Within r2SCAN+rVV10 with HSE06 band edges, a film of Ti(0001) on NaCl(001) is found to have a Φ_Bn of 1.54 eV.